near-interface Si vacancy in Si2N2O/Si(001), 0.9 Å into the Si from interface 1, at a site bonded to 2 N + 2 Si, Fermi level at the VBM of Si, against Si | DFT-r2SCAN (remark: one site in one model; a nearby site is lower; a lower state of another sort isn't counted; includes a wider rearrangement of the stack; its rebonding leaves an atom further out short of a bond; not checked against measurements) | formation energy (q = +2) 4.04 eV | formation energy (q = -2) 5.67 eV
scission of surface-bound CCH2CHCCCHCHC into surface-bound CH2CHCCCHCHC and a carbon adatom on Ir(100) | harmonic transition-state theory on optB88-vdW//rev-vdW-DF2 (remark: the same calculation in rev-vdW-DF2 missed its lab check on barriers) | base-10 logarithm of the forward reaction rate constant in s⁻¹ at 200 °C -4.3 | base-10 logarithm of the forward reaction rate constant in s⁻¹ at 300 °C -1.2 | base-10 logarithm of the forward reaction rate constant in s⁻¹ at 400 °C 0.9 | log10 of the backward rate constant in site⁻¹ s⁻¹ at 300 °C and unit coverages -4.5
V_O defect in the vicinity of the interface between HfO2/SiO2 and Si0.75Ge0.25(001) coherently strained to Si, 0.7 Å into the amorphous SiO2 from interface 1, the upper (001) face of Si0.75Ge0.25 against SiO2, total charge 0, reaction: Si-Si + HF → Si-F + H-Si | DFT-r2SCAN (remark: one path at one site in one model; the products have a lower arrangement; not checked against measurements) | FS energy referenced to the separated reactants, neutral site and gas-phase HF -1.95 eV
substitution of NH2OH for H2O in aqueous [Pt(NH2OH)(H2O)3]²⁺ to form [Pt(NH2OH)2(H2O)2]²⁺, ligand, in any protonation state: hydroxylamine | ωB97M-V/SMD//B3LYP-D4 with 12 explicit outer waters plus a DLPNO-CCSD(T) correction found without them (remark: the same calculation in ωB97M-V/SMD missed its lab check; the method's mean absolute error on like measurements is 2.3 log units) | base-10 logarithm of the binding constant K at 25 °C 10.3